Simulation summary

PET-OMAD-S (machine-learned potential) predicts that ordered Ta$_{0.5}$Nb$_{0.5}$C (space group Pmm2) has an energy difference ΔE with respect to the P-6m2 arrangement having 25% dissimilar-atom pairs of 0.472 meV/atom.